compound, symmetry, lab value, theory, E_f [eV atom⁻¹]
monoclinic AuO4I, Cc, -, DFT (PBE), -0.1
triclinic Sn2InCsSe6, P1, -, HSEsol, -0.7
cubic RbBF4 (rubidium tetrafluoroborate), F-43m, "RbBF4 (Pnma): formation enthalpy = -1880 kJ/mol, or -3.247 eV/atom", DFT (r2SCAN), -3.2
trigonal Ni2KS3, P-3m1, -, r2SCAN+rVV10, -0.7